Q: What does r²SCAN+rVV10 give for cubic rocksalt (B1) Al0.75Sc0.25N with magnesium and silicon substituting 8.33% and 8.33% of the cations, respectively (unstressed, disorder represented by a single Al28Sc12Si4Mg4N48 quasirandom cell)?
A: The Si effective coordination number is 5.8, the mean Si bond length is 1.967 Å, the N effective coordination number is 5.7 and the mean N bond length is 2.069 Å.